Computed values

* Cd₂AuLa (Cmcm, orthorhombic): r²SCAN average volume per atom 24 A^3/atom
* YNi4Al (Cmmm): r²SCAN (ρλ)_max (worst transport axis) 14.8 ×10⁻¹⁶ Ω m²
* Sc3Zr2Bi3 (P63/mcm): r²SCAN imaginary dielectric function ε2 (interband only) at 3 eV 11, imaginary dielectric function ε2 (interband only) at 5 eV 12
* C₁₄H₁₀O₆U (C2/m, monoclinic): r2SCAN+rVV10 electron band mass 36.00 m₀